Calculated properties

Crystal; Symmetry; Case; Functional; Volume [Å³ per atom]
Pu₃Al; P4mm; (001)-plane biaxial strain: +2.4%; PET-OMat-S (machine-learned potential); 21.5